m-HfO2, pair made of an aluminum atom occupying a hafnium lattice site and a lutetium atom occupying a hafnium lattice site, charge -2, atom: O with 1 Al at 1.86 Å, 1 Hf at 2.07 Å and 1 Lu at 2.21 Å, 1.9 Å from the defect | r2SCAN meta-GGA | Bader charge of O (ground state) -1.45 e | change in the Bader charge of O (from the perfect crystal) -0.15 e
bare hexagonal La2O3(0001), surface O atom (bonded to 4 La; 0.8 Å below the adsorbate-free surface's top heavy atom) beside reacted HCOOH (split into CHO2 (on La) and H (on O)), coverage 0.83 per nm² | r²SCAN on r²SCAN+rVV10 geometries (remark: other products may be lower; a little less sure, as it converged slowly) | Bader charge of O (with the core hole, counting its charge) -0.84 e